First-principles data

When Cs2VSbO6 [Pnma] (temperature: 900, bands: hse06, carriers: electrons, doping: 19) is calculated with perturbation theory (r²SCAN), the ε_inf specified in the AMSET settings is 3.0. When corundum-type In2O3 [R-3c, #167] (temperature: 900, bands: hse06, carriers: electrons, doping: 19) is calculated with perturbation theory (r²SCAN), the ε_inf specified in the AMSET settings is 4.5. We ran perturbation theory (r²SCAN) on Sn2Be2AsP3 [C2, #5] and found that its ε_inf specified in the AMSET settings is 10.2. We ran perturbation theory (r²SCAN) on Al2CuAgTe4 [I-42m, #121] (temperature: 600, bands: hse06, carriers: electrons, doping: 19) and found that its ε_inf specified in the AMSET settings is 8.2.